First-principles data

| compound | system | functional | remark | lg(k/s⁻¹) per bond from Eyring theory at 80 °C and c(etchant) = 1 mol/L |
|---|---|---|---|---|
| aqueous Si(OH)F2-OSi(OH)3 + HF reaction (Si–O cleavage, SiO2 cluster model) | with 3 extra explicit water molecules and 1 M etchant, via an associative route | PBE0-D3(BJ)/SMD//B3LYP-D4 | this method missed its lab check; the change with temperature is unreliable | 6.6 |